DFT results

Q: What does hybrid DFT (HSE06) give for Cl on O's site next to Nb on Zr's site in monoclinic ZrO2 (P21/c) (charge -1, spin 1/2, on the O site with 3 Zr at a mean 2.09 Å, about C1 symmetry, nucleus: Zr with 6 O at 2.03 to 2.26 Å and 1 Cl at 2.61 Å, 3.62 Å from the atom with the most spin) (remark: hardly checked against measurements for such a metal; the isotropic part is numerically unsure by about 3 MHz; the isotropic part lacks core polarization)?
A: The isotropic ⁹¹Zr hyperfine coupling a is -11.3 MHz.